DFT results

monoclinic ZrO2 (P2_1/c, No. 14), N_O–La_Zr, charge -1, spin 1/2, on the O site with 4 Zr at a mean 2.21 Å, about C1 symmetry, nucleus: O with 3 Zr at 2.05 to 2.13 Å, 2.83 Å from the atom with the most spin / PBEsol on HSE06 geometries (remark: this charge is never the stable one) / isotropic ¹⁷O HFCC -2.78 MHz / uniaxial hyperfine constant b of the oxygen-17 nucleus (A∥ = a + 2b) -2.91 MHz / ¹⁷O quadrupolar coupling constant CQ -0.41 MHz / integrated spin magnetization in the atom's Voronoi volume 0.017 electrons
monoclinic HfO2 (P2_1/c, No. 14), H_i–Nb_Hf, charge -1, spin 1/2, about C1 symmetry, nucleus: O with 3 Hf at 2.14 to 2.19 Å, 1 Nb at 2.25 Å and 1 H at 2.26 Å, 2.25 Å from the atom with the most spin / DFT-HSE06 / isotropic ¹⁷O HFCC 2.52 MHz / uniaxial hyperfine constant b of the oxygen-17 nucleus (A∥ = a + 2b) -2.15 MHz / ¹⁷O quadrupolar coupling constant CQ 0.90 MHz / ηQ 0.68 / integrated spin magnetization in the atom's Voronoi volume 0.016 electrons / p contribution to the site's PAW-sphere spin magnetisation -0.001 electrons
beta-Ga2O3, Ti_Ga–Li_Ga, charge +2, spin 3/2, on the Ga site with 4 O at a mean 1.84 Å and the Ga site with 6 O at a mean 2.00 Å, about Cs symmetry, nucleus: O with 1 Li at 1.89 Å and 2 Ga at 1.89 to 2.01 Å, 2.99 Å from the atom with the most spin, mean of 2 alike / r²SCAN on HSE06 geometries (remark: the ground state is unsure; in a test radical the isotropic part was over 25% off the all-electron value) / isotropic ¹⁷O HFCC -34.3 MHz / uniaxial hyperfine constant b of the oxygen-17 nucleus (A∥ = a + 2b) -38.3 MHz
alpha-Al2O3 (R-3c), C on Al's site next to Cl on O's site, charge +1, spin 1/2, about C1 symmetry, nucleus: O with 1 C at 1.41 Å and 3 Al at 1.90 to 2.17 Å, 1.41 Å from the atom with the most spin / PBEsol on HSE06 geometries / isotropic ¹⁷O HFCC -27.7 MHz / uniaxial hyperfine constant b of the oxygen-17 nucleus (A∥ = a + 2b) -11.1 MHz / ¹⁷O quadrupolar coupling constant CQ -7.44 MHz / integrated spin magnetization in the atom's Voronoi volume 0.062 electrons
HfSiO4 (I4_1/amd, No. 141), Si_Hf–P_Si, charge 0, spin 1/2, about C1 symmetry, nucleus: O with 2 Si at 1.66 to 1.78 Å and 1 Hf at 2.36 Å, 1.78 Å from the atom with the most spin / DD-PBE0 on HSE06 geometries / isotropic ¹⁷O HFCC -98.7 MHz / uniaxial hyperfine constant b of the oxygen-17 nucleus (A∥ = a + 2b) -7.97 MHz / ¹⁷O quadrupolar coupling constant CQ -4.95 MHz / integrated spin magnetization in the atom's Voronoi volume 0.054 electrons
MgO, Va_Mg–B_Mg, charge 0, spin 1/2, about Cs symmetry, nucleus: O with 5 Mg at 2.02 to 2.07 Å, 3.06 Å from the atom with the most spin, mean of 2 alike / DD-PBE0 on HSE06 geometries (remark: HSE06, which gave the structure, may spread the hole too far) / isotropic ¹⁷O HFCC -4.04 MHz / uniaxial hyperfine constant b of the oxygen-17 nucleus (A∥ = a + 2b) -4.57 MHz / ¹⁷O quadrupolar coupling constant CQ 1.02 MHz / integrated spin magnetization in the atom's Voronoi volume 0.025 electrons
wurtzite ZnO (P63mc), Cu on Zn's site next to S on O's site, charge +1, spin 1, about Cs symmetry, nucleus: O with 1 Cu at 1.88 Å and 3 Zn at 1.98 to 2.02 Å, 1.88 Å from the atom with the most spin, mean of 2 alike / PBEsol on HSE06 geometries (remark: another electronic state than HSE06's) / isotropic ¹⁷O HFCC -8.62 MHz / uniaxial hyperfine constant b of the oxygen-17 nucleus (A∥ = a + 2b) -8.09 MHz / ¹⁷O quadrupolar coupling constant CQ -1.35 MHz / integrated spin magnetization in the atom's Voronoi volume 0.148 electrons
low quartz (SiO2), Li_i–Al_Si, charge -1, spin 1/2, about C1 symmetry, nucleus: O with 2 Si at 1.60 to 1.63 Å, 3.63 Å from the atom with the most spin / r²SCAN on HSE06 geometries (remark: this charge is never the stable one; in a test radical the isotropic part was over 25% off the all-electron value) / isotropic ¹⁷O HFCC -31.5 MHz / uniaxial hyperfine constant b of the oxygen-17 nucleus (A∥ = a + 2b) -4.31 MHz
rutile TiO2, Rh_Ti, charge +2, spin 3/2, about C2 symmetry, nucleus: O with 1 Rh at 1.95 Å and 2 Ti at 1.96 to 1.99 Å, 1.95 Å from the atom with the most spin, mean of 2 alike / PBEsol on HSE06 geometries (remark: the ground state is unsure) / isotropic ¹⁷O HFCC -1.16 MHz / uniaxial hyperfine constant b of the oxygen-17 nucleus (A∥ = a + 2b) 3.78 MHz / ¹⁷O quadrupolar coupling constant CQ -3.44 MHz / integrated spin magnetization in the atom's Voronoi volume 0.137 electrons
HfZrO4 (Pc), Sc on Hf's site next to Y on Zr's site, polar orthorhombic phase, Hf and Zr in alternate (001) planes, charge -1, spin 1/2, about C1 symmetry, nucleus: O with 2 Hf at 2.04 to 2.24 Å and 1 Zr at 2.18 Å, 2.45 Å from the atom with the most spin / r²SCAN on HSE06 geometries (remark: this charge is never the stable one; in a test radical the isotropic part was over 25% off the all-electron value) / isotropic ¹⁷O HFCC -34.6 MHz / uniaxial hyperfine constant b of the oxygen-17 nucleus (A∥ = a + 2b) -30.2 MHz